Computed values

Within HSE12s, In5 Sr1 Y4 in P4/mmm is found to have a computed VBM–CBM gap of 0.00 eV.
Within DFT-r2SCAN, the (010) surface of Ce2Ru2Al in Cmce (9.9 Å film) is found to have a computed VBM–CBM gap of 0.00 eV.
Within HSEsol, the In1 Ni2 Np2 (100) surface in P4/mbm (10.5 Å thin film) (remark: not the ground state) is found to have a computed VBM–CBM gap of 0.00 eV.
Within DFT-HSE06, NiRhCo8Pt in Cm is found to have a computed VBM–CBM gap of 0.00 eV.
A 2D slab of Mo1 S3 Se1 W1 in Pmn21 (thickness 1 layer) was studied in HSE06+D3, where its computed VBM–CBM gap equals 2.29 eV.
Br2 Cl4 Cs2 V1 in I4/mmm was studied in DFT-r2SCAN, where its computed VBM–CBM gap equals 0.00 eV.
Within DFT-HSE06, the (100) surface of Ti2Ag in I4/mmm (5.8 Å film) is found to have a computed VBM–CBM gap of 0.00 eV.
Within DFT-HSE06, the C2 Hf3 Sn2 Zr1 (11-20) surface in P3m1 (8.3 Å thin film) is found to have a computed VBM–CBM gap of 0.00 eV.
Ag6 Nb1 Ta2 in R-3m was studied in DFT-r2SCAN, where its computed VBM–CBM gap equals 0.00 eV.
Ge1 Sc4 Te4 in C2/m was studied in MVS, where its computed VBM–CBM gap equals 0.00 eV.
the Sc6 Si1 Sn2 (10-10) surface in P-62m (13.3 Å thin film) was studied in DFT-HSE06, where its computed VBM–CBM gap equals 0.00 eV.
the Br6 Li2 Rb1 Sb1 (11-20) surface in R-3 (10.3 Å thin film) was studied in HISS+SOC, where its computed VBM–CBM gap equals 3.67 eV.
Cd4SeTe3 in Amm2 was studied in DFT (LDA) (remark: doubtful: the gap is so narrow that the bands may be crossed or inverted), where its computed VBM–CBM gap equals 0.13 eV.
As1 Cu2 Hf2 P1 Si1 Sn1 in I212121 was studied in DFT-HSE06, where its computed VBM–CBM gap equals 0.00 eV.
Cr1 Cs1 Se2 in R3m was studied in PBEsol+DMFT, where its computed VBM–CBM gap equals 1.35 eV.
Within HSE12, Ru2Ni3Pt5Pd2 in Imm2 is found to have a computed VBM–CBM gap of 0.00 eV.